Simulation summary

According to DFT (r2SCAN), the (01-14) surface plane of AuY6Te5 (space group P-3m1) (remark: on (01−14), next to Y) has a barrier to splitting gaseous H2 in r2SCAN of 0.14 eV, a barrier to splitting adsorbed H2 in r2SCAN of 0.30 eV and a transition-state energy for splitting H2 in r2SCAN of 0.14 eV.